First-principles data

Compound  Space group  System  Method  Remark  Result
diamond cubic Si  Fd-3m  N on Si's site next to a vacancy of Si, in the lowest form on its migration path  DD-r²SCAN  the same calculation in r2SCAN missed its lab check  algebraically smallest eigenvalue of Pij, the elastic dipole tensor, in the 0 charge state (positive if the crystal expands) -37.1 eV; median of the three elastic dipole tensor eigenvalues for the defect with charge 0 (positive when the crystal tends to expand) -20.8 eV; highest principal component of the elastic dipole tensor, P_max (charge state 0, positive for expansion of the host) -3.0 eV
a-InGaZnO4 (cooling rate 270 K/ps)  -  O atom (bonded to 1 In, 1 Ga and 2 Zn; 3.15 Å from the defect) at interstitial H (charge -1; as H on metal; nearest metals Ga at 1.6 Å, Ga at 2.0 Å, In at 2.6 Å, Zn at 3.5 Å and Zn at 3.5 Å)  r2SCAN meta-GGA  such values missed their lab check; a learned potential made the glass; usually not the lowest form at this charge; the sign means little, as η is near 1  electric quadrupole coupling constant C_Q of the O-17 nucleus -1.49 MHz; η (EFG) 0.92
beta-trisilicon tetranitride  -  Au interstitial, charge -1, atom: Au with 5 Si at 2.61 to 3.09 Å and 9 N at 2.65 to 2.92 Å, part of the defect  HSE06 ΔSCF on r²SCAN geometries  such values missed their lab check, which had only other elements; the frozen core may make Au's shifts too large  Au 4f binding energy minus that of gold substituting for silicon in charge state -3 0.71 eV
LiLaBi2  No. 129  r2SCAN-relaxed structure  r²SCAN + SOC + Boltzmann transport with a constant mean free path  not checked against measurements; without dispersion, so weakly bound layers or chains may lie too far apart  transverse orbital magnetoresistance Δρ/ρ at Bλ = 100 T nm (averaged over three axes) 6.4 %; transverse orbital magnetoresistance Δρ/ρ at Bλ = 1000 T nm (averaged over three axes) 110 %; orbital magnetoresistance with field parallel to current (average of three axes, B times mean free path = 100 T nm) 4.3 %; orbital magnetoresistance with field parallel to current (average of three axes, B times mean free path = 1000 T nm) 47 %
fluorinated rutile-type SnO2(110) with 4.7 F/nm² in on-top sites and 4.7 F/nm² in bridge sites  -  surface F atom (bonded to 2 Sn; 0.8 Å below the surface's top heavy atom; one of 6 alike)  HSE06 ΔSCF on r²SCAN+rVV10 geometries  its lab check passed, but had no case like this  F 1s core-electron binding energy (CEBE) relative to vacuum after calibration to a single measured line 693.47 eV
Ni(cyclo[CCHCHCHCH])* → Ni* + cyclo[CCHCHCHCH]* on Al/Ni-terminated NiAl(110)  -  -  optB88-vdW//rev-vdW-DF2  this method puts whole depositions too far uphill  surface reaction energy ΔE, each adsorbate in its own cell 0.66 eV
monoclinic hafnium dioxide  -  Co substitutional on Hf, spin-1 center in the +1 charge state, symmetry close to C1  HSE06 hybrid DFT  a lower, rearranged state exists; the ground state is unsure  N↑ − N↓ summed over all Co atoms 1.25 electrons; N↑ − N↓ summed over all Hf atoms -0.01 electrons; N↑ − N↓ summed over all O atoms 0.76 electrons
otherwise H-covered 4H-SiC(000-1) with bilayer steps  -  band of the Si-H stretch of SiH3 bonded to Si (the higher in wavenumber of 2 such; one mode per cell) at the reacting site after the step SiH4(g) → SiH3* + H* (at an atom of a step's edge and the lower terrace's nearest (bare Si and bare C); with very narrow terraces), 2.6 nm² cell  rev-vdW-DF2  the product may have lower forms  harmonic vibrational frequency 2126 1/cm
aqueous cleavage of the Ge-S bond of Ge(OH)3-SGeH3 (a cluster model of sulfur-passivated germanium) by HF  -  plus 3 explicit H2O, etchant conc. 1 M, proceeding associatively  ωB97M-V/SMD//B3LYP-D4  this method missed its lab check  electronic energy of the pre-reaction complex with respect to the separated reactants -35.2 kJ/mol; electronic energy of TS1 (Ge–F bond formation) relative to the isolated reactants 3.7 kJ/mol; electronic energy change on forming the intermediate adduct from the isolated reactants -50.1 kJ/mol; electronic energy of TS2 (Ge–S bond cleavage and 2 H transfers) relative to separated reactants 39.9 kJ/mol; ΔEel(separated reactants → product complex) -22.9 kJ/mol
gas-phase dissociation YCl2(OEt) → YCl2 + OEt  -  -  ωB97M-V//ωB97X-D3(BJ)  not checked against measurements; a structure keeps a stray imaginary mode  bond strength (BDE, 0 K) 5.04 eV
bare (001) face of TiSi2 in the C54 structure (Strukturbericht notation)  -  MoO2Cl2 adsorbed on a full inhibitor layer of ethanol (bound by EtOH → C2H5O* + H*; 5.1 per nm²), simulation cell cross-section 1.57 nm²  transition-state theory on r²SCAN+rVV10  not checked against measurements; it binds more strongly between the inhibitors; rates may be too high at low temperature; the slab has a lower form; with estimated vibrations  log10(k_des/s⁻¹) for molecular desorption at 250 °C 12.4
reaction Rh(acac)(cod)* → Rh(acac)* + cod* on Rh(211) precovered with 11.2 H per nm²  -  1.78 nm² cell, acac: acetylacetonate, cod: 1,5-cyclooctadiene  rev-vdW-DF2  this method missed its lab check on clean surfaces' barriers; a lower path may have been missed; only an estimate, as no saddle converged  Ea from the adsorbed reactant 0.76 eV; ETS − E(gas-phase reactant) -1.29 eV
bare W(110)  -  reaction Hf(MeCp)2Me(OMe) → Hf(MeCp)2(OMe)* + Me* (Hf(MeCp)2Me(OMe) = methoxo(methyl)bis(methylcyclopentadienyl)hafnium) at a full inhibitor layer of trimethoxy(propyl)silane (bound by Si(nPr)(OMe)3 → SiC5H13O2* + CH2O* + ½ H2; 2.0 per nm²), 1.48 nm² cell  rev-vdW-DF2//r²SCAN+rVV10  not checked against measurements; an unconfirmed saddle; the inhibitors move aside, over an unknown barrier  transition-state energy relative to the separated reactants 1.11 eV; activation energy Ea referenced to the adsorbed state 2.13 eV; ΔETS, inhibited minus uninhibited surface, each at its best site 3.65 eV
commensurately strained In0.5Al0.5As on (001) In0.5Ga0.5As  -  As atom (bonded to 2 Al at 2.48 Å and 2 In at 2.62 Å; 8.1 Å into the In0.5Al0.5As from the interface) in a stack  PBEsol ΔSCF on HSE06 geometries  atoms' shifts narrowly missed their lab check; one small model of the interface; the alloy is an ordered stand-in; includes this model's interface dipole  As 3d XPS peak shift toward higher binding energy from the average position inside the In0.5Ga0.5As -0.04 eV; initial-state As 3d CLS (vs. In0.5Ga0.5As interior average) -0.17 eV; screening contribution to the As 3d binding energy shift relative to the average in the In0.5Ga0.5As interior 0.13 eV
sinoite (disilicon dinitride oxide)  -  H–vacancy defect pair (H_i–V_Si), charge -2, spin 1/2, about C1 symmetry, nucleus: H with 1 O at 1.01 Å, part of the defect, 2.55 Å from the atom with the most spin  HSE06 hybrid DFT  -  isotropic ¹H HFCC a_iso 0.08 MHz; electron–nuclear dipolar coupling A_dip of ¹H (A∥ = A_iso + 2A_dip) 3.76 MHz; ∫(ρ↑ − ρ↓) dV over the atom's Voronoi cell 0.001 electrons
a-Al2O3 (7.2 OH/nm²)  -  reaction MoCl5 → MoCl4* + Cl* at a full inhibitor layer of (dimethylamino)dimethyl(octyl)silane (bound by SiMe2(nOct)(NMe2) + H* → SiC10H23* + C2H7N; 2.7 per nm²), less one molecule per cell,, 10 Pa gas pressure, 1.11 nm² cell  transition-state theory on rev-vdW-DF2//r²SCAN+rVV10  not checked against measurements; energies may be too low, as the slab itself rearranged; from a constrained structure, not a true saddle; one patch of a glass that a learned potential made; the slab has a lower form; the top may be a constrained point on the way into the layer; with estimated vibrations  log10 of the forward rate constant from the adsorbed state (s⁻¹) at 400 °C 9.0
gas-phase reaction Ti(OMe)4 + HF → TiF(OMe)3 + MeOH  -  -  CCSD(T)//PBE0-D3(BJ)  not checked against measurements  ΔH_298K for the reaction -39.6 kJ/mol
unfunctionalized Cu2O(111)  -  ordered monolayer of the thiol C12H10S (R-SH → RS* + H*, R = biphenyl-4-yl, H* on a surface anion), 3.23 molecules per square nanometre, with 1 in the computational cell  BEEF-vdW on rev-vdW-DF2 geometries  not checked against measurements; a non-stoichiometric surface may be more stable; includes a rearrangement of the surface  ΔE_rxn per molecule (vs uncoated surface + gas, negative if favourable) -2.05 eV
gaseous POF3⁺  -  doublet, cation of: phosphoryl fluoride  ωB97X-D3(BJ)  -  P-O internuclear distance 1.572 angstrom; phosphorus–fluorine distance (centre to ligand) 1.491 angstrom; narrowest F–P–F angle 107 °; ∠(F–P–F)_max 110 °; minimum F-P-O angle 105 °; largest F–P–O bond angle 112 °
layered hexagonal (held flat) Al0.67Sc0.33N with Lu on 12.5% of the cation sites  -  stress-free, one quasi-random Al26Sc16Lu6N48 cell  r2SCAN meta-GGA  not checked against measurements  relative energy (wurtzite phase = 0) 80.2 meV per formula unit
Lu-doped wurtzite Al0.75Sc0.25N with Lu on 4.17% of cation sites  -  zero pressure, one Al34Sc12Lu2N48 SQS  r²SCAN+rVV10  this method missed its lab check  electronic dielectric constant in the basal plane 4.90; electronic dielectric constant along [0001] 5.09
loss of the CH3C(O)CC(CH3)O ligand from adsorbed Ir(CH3C(O)CC(CH3)O)(C2H4)2, giving Ir(C2H4)2* + CH3C(O)CC(CH3)O*, on Ir(211)  -  -  rev-vdW-DF2  this method missed its lab check  Ea from the adsorbed reactant 0.28 eV
beta-gallia  -  H–N defect pair (H_i–N_O), charge 0, at a 3-fold site of O, Cs symmetry, local vibrational mode: the 2nd highest of 3, a bend or wag of H across its bond to N  PBEsol at r²SCAN's lattice  -  harmonic frequency 1198 1/cm
2×1-reconstructed (100) face of germanium with each row consisting of identically oriented OH–Ge–Ge–H dimers  -  band of the bend of OH bonded to Ge (the higher in wavenumber of 2 such; 2 modes per cell) at the reacting site after the step O-H* + SiMe3(NMe2) → O-SiMe3* + HNMe2, supercell cross-section 1.3 nm²  rev-vdW-DF2  the product may have lower forms  intensity-weighted centroid of the harmonic frequencies 1012 1/cm
a-InGaZnO (In:Ga:Zn = 5:1:6)  -  Zn atom (bonded to 4 O; 3.85 Å from the defect) at an O vacancy holding one H (charge +1; as H on metal; the missing O was bonded to 1 In, 1 Ga and 1 Zn; nearest metals Ga at 1.8 Å, In at 2.0 Å, Zn at 2.8 Å, In at 3.4 Å and Zn at 3.7 Å)  LAK on r²SCAN geometries  such values missed their lab check; a learned potential made the glass; the sign means little, as η is near 1  C_Q(⁶⁷Zn) 14.6 MHz
Ge–O bond cleavage in GeH2(SiH3)-OH (a cluster model of SiGe) by HCl in aqueous solution  -  3 additional explicit water molecules, 1 M preassociated etchant, associative pathway  r²SCAN-D4/SMD//B3LYP-D4  this method missed its lab check; no saddle was found, so a constrained structure stands in for it; in ωB97M-V/SMD it lies below a neighboring minimum, so is no barrier from that side  Gibbs energy at 25 °C of the second transition state, where the germanium–oxygen bond breaks, referenced to infinitely separated reactants 2.6 kJ/mol
amorphous In-Ga-Zn oxide (In:Ga:Zn = 3:1:2)  -  Ga atom (neighbours O at 1.84, 1.85 and 1.87 Å; H at 1.59 Å; nearest metal Ga at 3.08 Å; 1.59 Å from the defect) at an O vacancy holding two H (charge 0; as two H on metals; the missing O was bonded to 2 In and 1 Ga; nearest metals Ga at 1.8 Å, In at 2.1 Å, In at 2.4 Å, Ga at 3.4 Å and Zn at 3.5 Å)  LAK on r²SCAN geometries  such values missed their lab check; a learned potential made the glass; the sign means little, as η is near 1  C_Q (e²qQ/h) of ⁷¹Ga -11.7 MHz; η (EFG) 0.90
aqueous cleavage of the Hf-O bond of Hf(OH)3-OZr(OH)3 (a cluster model of doped or mixed HfO2) by acid hydrolysis with H3O⁺  -  3 additional explicit water molecules, 1 M etchant, hydrolysis  r²SCAN-D4/SMD//B3LYP-D4  this method missed its lab check; includes the metal's uptake of water; the metal may hold too few waters; forms with a further bridge, which can be much lower, were left out  Gibbs free energy of the reactant complex relative to the separated reactants at 25 °C -88.9 kJ/mol; activation free energy ΔG‡ for breaking the Hf-O bond at 25 °C (referenced to infinitely separated reactants) -36.4 kJ/mol; Gibbs free energy change from the separated reactants to the product complex at 25 °C -73.9 kJ/mol
addition MoO2I2(g) + N2H4(g) → MoO(NH2NH)(OH)I2(g)  -  -  PBE0-D3(BJ)//ωB97X-D3(BJ)  not checked against measurements  ΔH‡(298 K) relative to separated reactants on the singlet surface 41.7 kJ/mol
S vacancy near the interface of amorphous HfO2 on monolayer WS2  -  1.5 Å into monolayer WS2 from interface 1, site bonded to 3 W  HSE06+D3(BJ)  one site in one model; shallow levels aren't counted  ground-state charge for an electron chemical potential at the VBM of monolayer WS2 0.00 e; stable charge state with the Fermi level at the conduction band minimum of monolayer WS2 -1 e
oxygen vacancy in W(110)/a-HfO2/W(110) stack  -  in the a-HfO2 dielectric, 5.8 Å from the terminating plane of the electrode at interface 1, first shell of 4 Hf, density per area 8.8×10¹³ cm⁻²  r2SCAN meta-GGA  one site in one model; not checked against measurements  E_form (EF = electrode Fermi level, μ referenced to molecular O2) 6.02 eV; energy to transfer this site's O into an inner interstitial site of the electrode (negative if energetically favourable) 6.20 eV; energy to move O from this site to the nearer interface (negative if favorable) 1.52 eV
hafnon (hafnium orthosilicate)  -  H–vacancy defect pair (H_i–V_O), charge -2, spin 1/2, about C1 symmetry, nucleus: O with 1 Si at 1.72 Å and 2 Hf at 2.09 to 2.21 Å, 3.79 Å from the atom with the most spin  r²SCAN on HSE06 geometries  -  ∫(ρ↑ − ρ↓) dV over the atom's Voronoi cell 0.021 electrons